Simulation summary

HISS predicts that CaLaPt4 (space group C2/m, #12) has a calculated band-gap energy of 0.00 eV.